Q: What does DFT-HSE06 give for the Va(Ga)-Be(Ga) complex in wurtzite gallium mononitride (N↑ − N↓ equivalent to 2 μB at q = +2 and 1 μB at q = +1) (remark: the same atoms are lower as another defect; such barriers missed their lab check, and real ones can be far lower)?
A: The Marcus capture barrier (electron capture at charge +2) is 1.36 eV, the classical capture barrier from the configuration-coordinate curves (hole capture at charge +1) is 0.00 eV and the Marcus capture barrier (hole capture at charge +1) is 0.01 eV.